Calculated properties

crystal	case	functional	remark	shortest interfacial Si–Ti bond, adsorbate Si to surface Ti [angstrom]	shortest Si_ads–Si_surf distance [angstrom]	shortest interfacial H–Si bond, adsorbate H to surface Si [angstrom]	shortest interfacial H–Ti bond, adsorbate H to surface Ti [angstrom]	r_max(Si–H), adsorbate-internal bonds [angstrom]	internal Si-Si bond length of the adsorbate [angstrom]
Si₂H₆ on the Si-terminated (111) facet of TiSi₂ (C54 structure) after preadsorption of 1.7 C₆H₆ per nm²	surface cell area 1.82 nm²	rev-vdW-DF2	an adsorbed state may be short-lived; it may split as it lands	2.74	2.86	1.76	1.86	1.90	2.36